Formula; Functional; Distance to the closest Al atom at the transition state for the easiest surface hop [angstrom]; hTS of the easiest hop (zero at the clean surface's outermost atom) [angstrom]; Magnitude of the adatom's Hirshfeld magnetic moment (spin only) at the easiest hop's transition state [μB]
single Ag atom adsorbed on Al(111) at a biaxial strain of −1.5%; r2SCAN+rVV10; 2.52; 1.94; 0.00